compound  symmetry  case  functional  remark  result
amorphous GaZnO_x (Ga/Zn = 5/1)  -  O atom (bonded to 3 Ga; 2.91 Å from the defect) at an O vacancy holding two H (charge 0; as two H on metals; the missing O was bonded to 3 Ga; nearest metals Ga at 1.8 Å, Ga at 2.1 Å, Ga at 2.2 Å, Ga at 3.1 Å and Zn at 3.4 Å)  DFT (r2SCAN)  such values missed their lab check; a learned potential made the glass  ¹⁷O quadrupolar coupling constant C_Q 4.82 MHz; quadrupolar asymmetry parameter η$_{Q}$ 0.33
amorphous In-Ga-Zn oxide (In:Ga:Zn = 2:3:1)  -  O atom (bonded to 1 In and 2 Ga; 2.42 Å from the defect) at interstitial H (charge -1; as H on metal; nearest metals Zn at 1.7 Å, Ga at 2.0 Å, In at 2.2 Å, In at 2.3 Å and Zn at 2.9 Å)  LAK on r2SCAN geometries  such values missed their lab check; a learned potential made the glass; usually not the lowest form at this charge  ¹⁷O quadrupolar coupling constant C_Q 4.32 MHz
CH$_{3}$O adsorbed on Ru(10$\bar{1}$5) precovered with 0.6 cymene per nm²  -  1.69 nm² cell, cymene: p-cymene  rev-vdW-DF2  the search may have missed a lower arrangement of the layer  d$_{min}$(O–Ru), adsorbate O to surface Ru 2.09 Å; C–H bond length in the adsorbate 1.10 Å; C–O bond length in the adsorbate 1.43 Å
hexagonal gallium nitride  -  Be replacing Ga paired with Zn replacing Ga (BeGa–ZnGa), total magnetic moment 0 μB for q = 0 and 1 μB for q = -1  HISS  one charge is never the lowest (negative U); a lower electronic state was found; such values missed their lab check  reorganization energy in charge state 0, from the optimized geometry of charge state -1 1.33 eV
cleavage of the Hf–O bond of the hafnium silicate cluster model HfF$_{3}$-OSi(OH)$_{3}$ by HF$_{2}$⁻ in water  -  3 additional explicit water molecules, 1 M etchant, pathway in which the metal first binds the incoming group  B3LYP-D4/C-PCM  this method missed its lab check; the metal has fewer neighbors than in many solids, so may react far more easily than its film; the metal may hold too few waters; ωB97M-V's barriers on metals are below measured ones; forms with a further bridge, which can be much lower, were left out  ΔG at 25 °C from the lower to the upper of the two points defining the ωB97M-V barrier 43.9 kJ mol⁻¹
cubic BAs  F-43m  C on As's site next to a vacancy of B, charge -1, C3v symmetry, local vibrational mode: the highest of 5, 2-fold degenerate  DFT (r2SCAN)  the ground state's spin is unsure; another spin is lower in r2SCAN  mode kinetic energy fraction on the defect C 0.61; fraction of the mode's kinetic energy on a B atom 1.63 Å from the defect's C atom (largest fraction among 3 such atoms) 0.13; 2nd highest kinetic energy distribution (KED) fraction among the 3 boron atoms 1.63 Å from the defect's carbon 0.13; 3rd largest fractional contribution to the mode kinetic energy among the 3 B neighbors 1.63 Å away from the C of the defect 0.13
hydroxylated bixbyite In$_{2}$O$_{3}$(111) with 3.4 bridging OH/nm²  -  reaction OH* + NH3 → NH2* + H2O (surface group's replacement), surface cell area 1.78 nm²  transition-state theory on rev-vdW-DF2//r2SCAN+rVV10  not checked against measurements; the barrier may be largely the molecule's release from another site; the products lie above the transition state  decadic logarithm of the rate per available site in 1/s, from the gas phase over the barrier, at 1 Torr and 200 °C 1.2; decadic logarithm of the rate per available site in 1/s, from the gas phase over the barrier, at 1 Torr and 300 °C 1.3; decadic logarithm of the rate per available site in 1/s, from the gas phase over the barrier, at 1 Torr and 400 °C 1.4; log10[k(100 °C)/s⁻¹], starting from the adsorbed state -0.2; log10[k(200 °C)/s⁻¹], starting from the adsorbed state 2.6; log10[k(300 °C)/s⁻¹], starting from the adsorbed state 4.3
pristine iridium (111) substrate  -  C atom (in C2H5N; bonded to 3 H and N) of the adsorbed product of the step NMe2* → MeN=CH2* + H* (earlier: NMe2 is adsorbed alone), adsorbate coverage of 0.98 per nm²  PBEsol ΔSCF on r2SCAN+rVV10 geometries  not checked against measurements; the product may have lower forms  core-level C 1s binding-energy shift (relative to C bonded to 3 H and N in gaseous HNMe2, after adding the adsorbate-free surface's work function) -0.85 eV
SiHCl2 adsorbed on Si-terminated tetragonal MoSi2(112) precovered with 3.6 (Cp) per nm²  -  1.65 nm² surface supercell  RPBE//rev-vdW-DF2  the same calculation in rev-vdW-DF2 missed its lab check on clean surfaces; the layer rearranges into a higher form than its reference, and a lower one may exist; an adsorbed state may be short-lived; the search may have missed a lower arrangement of the layer; the clean surface's cell may differ in width  adsorption energy difference from the bare surface (positive if weaker) 1.66 eV
reactant complex (RC) for the abstraction Zn(C$_{2}$H$_{5}$)$_{2}$(g) + CH$_{3}$(g) → Zn(C$_{2}$H$_{4}$)(C$_{2}$H$_{5}$)(g) + CH$_{4}$(g)  -  S = 1/2  ωB97X-D3(BJ)  -  length of the C–H bond that is cleaved in the reaction 1.10 Å; Mayer bond order of the C–H bond broken in the reaction 0.97; distance between the C and H atoms that become bonded in the reaction 2.96 Å; Mayer bond order (MBO) of the C–H bond created during the reaction 0.00
ferroelectric Pca2_1 ZrO$_{2}$(001) film sandwiched between W(110) electrodes under short-circuit conditions  -  8 cation planes thick, bcc W strained to fit the film, abrupt single-domain model, polarization counted from cubic fluorite, with 1 O added for each outermost cation at its top interface, polarized away from the top interface  RPBE on r2SCAN+rVV10 geometries  the same calculation in HSE06 missed its lab check  n-type Schottky barrier with polarisation pointing away from the interface 1.65 eV; Φ$_{n}$ (P pointing toward the interface) 1.73 eV; p-type Schottky barrier with polarisation pointing away from the interface 2.29 eV; φ$_{Bp}$ at the interface where P points from the film into the electrode 2.22 eV
RuTi  Pm-3m  Zr on Ru's site  RPBE on r2SCAN geometries  not checked against measurements; may not be converged with the cell's size  dissolution energy of Zr with elemental bulk Zr and Ru as reference states 2.69 eV
α-alumina  R$\bar{3}$c, #167  Ta replacing Al (TaAl), charge +1, spin 1/2, about C1 symmetry, nucleus: Ta with 6 O at 1.91 to 2.09 Å, part of the defect and with the most spin  DD-PBE0 on HSE06 geometries  -  integrated spin magnetization in the atom's Voronoi volume 0.725 electrons
pristine platinum (111) substrate  -  C atom (bonded to 3 H and Si; one of 3 alike) of intact adsorbed SiMe3(NMe2), adsorbate coverage of 0.94 per nm²  PBEsol ΔSCF on r2SCAN+rVV10 geometries  its lab check passed, but had no case like this  BE(C 1s) relative to the Fermi edge with single-line experimental calibration 283.60 eV
amorphous In-Ga-Zn oxide (In:Ga:Zn = 1:4:1)  -  nearest metal to an H on metal at an O vacancy holding two H (charge +2)  r2SCAN ΔSCF  not checked against measurements; a learned potential made the glass; some sites include a lasting rearrangement of the glass  1-standard-deviation spread of the Ga 2p XPS chemical shift over the 7 sites at which that atom is gallium 0.27 eV
Si$_{2}$H$_{6}$ on Ni/Si-terminated NiSi(111) + 1.9 Me-amd/nm² precoverage  -  1.54 nm² cell, Me-amd: N,N'-dimethylacetamidinate  optB88-vdW//rev-vdW-DF2  the same calculation in rev-vdW-DF2 missed its lab check on clean surfaces; an adsorbed state may be short-lived; the search may have missed a lower arrangement of the layer; the clean surface's cell may differ in width; it binds differently on the clean surface  adsorption energy difference from the bare surface (positive if weaker) -0.30 eV